Calculated properties

- lutetium monosilicide in #63, Lu substituting for Si and paired with an Si self-interstitial, lowest-energy structure identified: RPBE + dilute-defect thermodynamics with r2SCAN vibrations (remark: not checked against measurements) log10 of the equilibrium concentration per lattice site at 400 °C (stoichiometric crystal) -42.6, log10 of the equilibrium concentration per lattice site at 400 °C (0.2 at.% excess Lu) -31.8, log10 of the equilibrium concentration per lattice site at 400 °C (0.2 at.% excess Si) -49.5